{"formula": "ordered SnS0.75Se1.25", "sg": "P3m1, No. 156", "case": "P_{Se} defect (site 2 of 5), 1/15 substitution", "xc": "rev-vdW-DF2", "remark": "doubtful", "total spin moment ms of the cell [μB]": 0.104, "largest atomic spin magnetic moment [μB]": 0.020}
{"formula": "FeIr9V2", "sg": "P4/mmm, No. 123", "case": "Va_{Ir} (q = 0) defect (site 2 of 4), 48 atoms/cell", "xc": "PBEsol", "remark": "not the ground state; doubtful", "total spin moment ms of the cell [μB]": 13.46}
{"formula": "LiMgN", "sg": "F-43m, No. 216", "case": "v_{N} (q = 0) defect, 48 atoms/cell", "xc": "PBEsol", "remark": "doubtful: the moment doesn't fit the electron count, so bands are partly filled on this k-mesh", "total spin moment ms of the cell [μB]": 0.778, "largest atomic spin magnetic moment [μB]": 0.010}
{"formula": "Na3VO3S", "sg": "R3c", "case": "Cl substituting for S, 1 in 4", "xc": "HLE17", "total spin moment ms of the cell [μB]": 0.997, "largest atomic spin magnetic moment [μB]": 1.023}
{"formula": "Bi2CaMn2", "sg": "P-3m1, No. 164", "case": "Mn_{Bi} (q = 0) defect, 30 atoms/cell", "xc": "rSCAN", "remark": "doubtful: the moment doesn't fit the electron count, so bands are partly filled on this k-mesh", "total spin moment ms of the cell [μB]": 4.271, "largest atomic spin magnetic moment [μB]": 4.276}
{"formula": "Bi2Ge3O9", "sg": "P63/m, No. 176", "case": "Ni_{Ge} defect, 1/6 substitution", "xc": "DSH", "total spin moment ms of the cell [μB]": 4, "largest atomic spin magnetic moment [μB]": 2.324}
{"formula": "HfS2Se4Sn2", "sg": "P3m1, No. 156", "case": "P_{S} defect (next to 3 Hf), 1/8 substitution", "xc": "rVV10", "remark": "doubtful: the moment doesn't fit the electron count, so bands are partly filled on this k-mesh", "total spin moment ms of the cell [μB]": 0.566, "largest atomic spin magnetic moment [μB]": 0.104}
{"formula": "BaCF", "sg": "C2/m", "case": "B substituting for C, 1 in 8", "xc": "HLE17", "total spin moment ms of the cell [μB]": 0.998, "largest atomic spin magnetic moment [μB]": 0.517}
{"formula": "tetragonal O3W", "sg": "P4/ncc, No. 130", "case": "Pd_{W} defect, 1/8 substitution", "xc": "AM05", "total spin moment ms of the cell [μB]": 2, "largest atomic spin magnetic moment [μB]": 0.710}
{"formula": "B3 CTi", "case": "v_{Ti} (q = 0) defect, 54 atoms/cell", "xc": "r2SCAN", "remark": "doubtful", "total spin moment ms of the cell [μB]": 2.001}
{"formula": "EuKO3Pd", "sg": "C2/m, No. 12", "case": "Hf_{Eu} defect, 1/6 substitution", "xc": "PBEsol", "total spin moment ms of the cell [μB]": 31, "largest atomic spin magnetic moment [μB]": 6.191}
{"formula": "zircon-type LuVO4", "sg": "I41/amd", "case": "H substituting for O, 1 in 24", "xc": "r2SCAN", "total spin moment ms of the cell [μB]": 1, "largest atomic spin magnetic moment [μB]": 0.690}